Calculated properties

Crystal & Space group & Functional & Rms displacement along one axis at 298 K (Ba) [Å] & Rms displacement along one axis at 298 K (O) [Å] & Rms displacement along one axis at 298 K (H) [Å] & Rms displacement along one axis at 298 K (I) [Å] \\
\hline
Ba(OH)I & Pnma & r2SCAN+rVV10 & 0.133 & 0.137 & 0.235 & 0.144 \\